DFT results

Sr2CuSi in R3m
functional: r2SCAN+rVV10
density: 3.53 g/cm³
energy above competing phases: 19 meV/atom
cohesive energy: 3.55 eV/atom
states at Fermi level: 0.71 per eV per atom

Ti3GaC in Cmcm
functional: r2SCAN meta-GGA
density: 5.33 g/cm³
energy above competing phases: -41 meV/atom
cohesive energy: 5.66 eV/atom
states at Fermi level: 0.63 per eV per atom

Ta8Rh in R-3
functional: r2SCAN meta-GGA
density: 16.38 g/cm³
energy above competing phases: 29 meV/atom
cohesive energy: 7.82 eV/atom
states at Fermi level: 0.85 per eV per atom

Ti3GaC2 MAX phase
functional: DFT-LDA
density: 5.52 g/cm³
energy above competing phases: -9 meV/atom
states at Fermi level: 0.29 per eV per atom

Zr2VAl3 in P63/mmc
functional: r2SCAN meta-GGA
density: 4.86 g/cm³
energy above competing phases: 22 meV/atom
cohesive energy: 4.98 eV/atom
states at Fermi level: 0.21 per eV per atom

ordered CaTe0.25S0.75 in I4/mmm
functional: r2SCAN meta-GGA
density: 3.12 g/cm³
energy above competing phases: 78 meV/atom
cohesive energy: 4.68 eV/atom

Ca2GaSbO6 in P21/c
functional: r2SCAN meta-GGA
density: 5.33 g/cm³
energy above competing phases: -2 meV/atom
cohesive energy: 5.15 eV/atom

Ba2HfO4 in I4/mmm, no spin
functional: r2SCAN meta-GGA
density: 7.34 g/cm³
cohesive energy: 6.54 eV/atom